Computed values

compound, space group, case, theory, result
ordered ZnS₀.₅Te₀.₅, No. 156, "(11-20) facet, 8.1 Å thick film", PBE+D3, E_vac − E_VBM 5.46 eV
ordered In₀.₅Ga₀.₅AlO₃, No. 146, "neutral V_O (3-fold site), 40-site supercell", PBEsol, average outward movement of the atoms coordinating the defect site -0.046 Å; largest host-atom relaxation distance 0.431 Å
ordered Cd₀.₅Zn₀.₅S₀.₅Se₀.₅, No. 160, "(11-20) facet, 6.1 Å thick film", PET-MAD-S 1.6 (machine-learned potential), γ_surf 0.47 J/m^2
SnZnSe2, R3m, "sheet, 2 layers", SevenNet-l3i5+D3(BJ) (machine-learned potential), cleavage energy Ecl 0.38 J/m^2